DFT results

Formula  System  Method  Remark  Result
a-InGaZnO4 model prepared by cooling at 3 K/ps  In atom (bonded to 6 O; 2.89 Å from the defect) at interstitial H (charge -1; as a hydroxyl; nearest metals In at 2.5 Å, Zn at 2.6 Å, In at 2.6 Å, Ga at 2.8 Å and Zn at 2.8 Å)  r²SCAN  such values missed their lab check, which had only other elements; a learned potential made the glass; it may ionize in a larger cell; metals trap two of the electrons, and in HSE06 such forms are almost never as stable as charge +1  ¹¹⁵In quadrupolar coupling constant C_Q -157 MHz; quadrupolar asymmetry 0.85
amorphous In-Ga oxide (In:Ga = 1:1)  In atom (bonded to 5 O; 3.10 Å from the defect) at an O vacancy holding one H (charge -1; as H on metal; the missing O was bonded to 1 In and 2 Ga; nearest metals Ga at 1.9 Å, Ga at 2.1 Å, In at 2.2 Å, In at 3.5 Å and Ga at 3.7 Å)  LAK on r2SCAN geometries  such values missed their lab check, which had only other elements; a learned potential made the glass; metals trap two of the electrons, and in HSE06 such forms are almost never as stable as charge +1  ¹¹⁵In quadrupolar coupling constant C_Q 312 MHz
a-InGaZnO (In:Ga:Zn = 4:1:1)  In atom (bonded to 5 O; 3.37 Å from the defect) at interstitial H (charge -1; as H on metal; nearest metals In at 1.8 Å, In at 2.0 Å, In at 2.9 Å, In at 3.0 Å and Ga at 3.0 Å)  r²SCAN  such values missed their lab check, which had only other elements; a learned potential made the glass; usually not the lowest form at this charge  ¹¹⁵In quadrupolar coupling constant C_Q -126 MHz; quadrupolar asymmetry 0.63
amorphous In2O3  In atom (bonded to 6 O; 3.39 Å from the defect) at interstitial H (charge -1; as H on metal; nearest metals In at 1.8 Å, In at 2.3 Å, In at 2.5 Å, In at 2.5 Å and In at 3.2 Å)  r²SCAN  such values missed their lab check, which had only other elements; a learned potential made the glass; usually not the lowest form at this charge  ¹¹⁵In quadrupolar coupling constant C_Q -304 MHz; quadrupolar asymmetry 0.66